First-principles data

formula, symmetry, system, theory, remark, result
gas-phase dissociative ionization e⁻ + GaMe(vinyl) → GaMe + C2H3⁺ + 2 e⁻, -, -, CCSD(T)//ωB97X-D3(BJ), not checked against measurements, 0 K thermochemical threshold energy 10.36 eV
hydroxylated monoclinic HfO2 (001) facet with 7.6 μ-OH groups per nm², -, "N atom (in C8H25HfN4; bonded to 2 C and Hf, and to Hf of the surface) of reacted Hf(NMe2)4 (turned into C8H25HfN4 (with H from the slab, on Hf and O)), coverage 0.95 per nm²", r²SCAN ΔSCF on r²SCAN+rVV10 geometries, not checked against measurements; other products may be lower, "N 1s core-electron binding energy shift (ΔCEBE) relative to N coordinated by 2 C and one Hf in the free TDMAH molecule -0.08 eV; initial-state N 1s binding energy shift (vs. N bound to 2 C and Hf in gaseous TDMAH) 1.01 eV; N 1s binding-energy shift due to final-state effects, relative to nitrogen bonded to 2 C and Hf in gaseous tetrakis(dimethylamido)hafnium -1.09 eV"
gas-phase conversion of IrF6 to Ir(HCOO)F5 via protonolysis by HCOOH with release of HF, -, -, ωB97X-D3(BJ), -, "activation entropy at 298 K and 1 bar (from separated reactants, quartet path) -120.0 J/(mol K); zero-point contribution to the activation enthalpy (from separated reactants, quartet path) -11.9 kJ/mol"
alpha-quartz SiO2, No. 154, "Zn interstitial defect (Zn_i), in the growth that favours it most, with chemical potentials relative to the elements of 0 eV for Zn", r²SCAN with HSE06 band edges, a lower state may be missing; not checked against measurements, formation energy at the VBM for charge state +1 -0.63 eV; formation energy at the VBM for charge state 0 4.07 eV; formation energy at the VBM for charge state -1 11.28 eV; formation energy at the VBM for charge state -2 18.01 eV
"conversion of surface-bound cyclo[C(CC)CCH(O)CHCHCH] to cyclo[C(CC)CCH(O)CCHCH] by O adatoms, with OH* as co-product, on Mo(111)", -, -, harmonic transition-state theory on r²SCAN+rVV10//rev-vdW-DF2, the same calculation in rev-vdW-DF2 missed its lab check on barriers, "log10 of the site-normalized forward rate constant in s⁻¹ at unit coverages, 200 °C -5.6; log10 of the site-normalized forward rate constant in s⁻¹ at unit coverages, 300 °C -2.4; log10 of the site-normalized forward rate constant in s⁻¹ at unit coverages, 400 °C -0.1; log10 of the site-normalized backward rate constant in s⁻¹ at unit coverages, 300 °C 3.7"
CHCH2OH* on Ir(111), -, -, rev-vdW-DF2, this method missed its lab check, "formation energy relative to CH4(g), H2O(g) and H2(g) 1.53 eV"
beta-Si3N4, P63/m, "Al migration by the interstitial mechanism, path: the lowest for long-range travel along one line, charge +3", r2SCAN, not checked against measurements, energy barrier to migration with the cell volume changed hydrostatically by -1.5% 0.258 eV; energy barrier to migration with the cell volume changed hydrostatically by +1.5% 0.222 eV; diffusion barrier at -2% equibiaxial strain in the (001) plane 0.334 eV; diffusion barrier at +2% equibiaxial strain in the (001) plane 0.158 eV; E_m under [100] uniaxial stress at -1% strain 0.242 eV; E_m under [100] uniaxial stress at +1% strain 0.217 eV
gas-phase reaction Ru(chd)(CO)2 + Si(OH)2(OSiH3)2 → RuH(OSi(OH)(OSiH3)2)(chd)(CO)2, -, "second reactant: a molecular model of a geminal silanol; surface modeled: silica; chd: 1,3-cyclohexadiene", r²SCAN-D4//ωB97X-D3(BJ), not checked against measurements, activation enthalpy at 298 K relative to the separated reactants on the singlet surface 56.5 kJ mol⁻¹